{"compound": "paramontroseite vanadium dioxide", "method": "PBEsol", "wavenumber of the lowest-lying optical phonon at the Brillouin zone centre (negative if imaginary) [cm-1]": 55.36}
{"compound": "Mg5SSe4", "space_group": "R3m, no. 160", "method": "r2SCAN", "V/N [A^3/atom]": 26}
{"compound": "TaMo3Se7Te", "space_group": "P3m1, no. 156", "system": "at 4.5 GPa", "method": "LDA", "V/N [A^3/atom]": 19}
{"compound": "W3ZnCd2Al6", "space_group": "Fmmm, no. 69", "method": "PET-OMat-S (machine-learned potential)", "V/N [A^3/atom]": 16}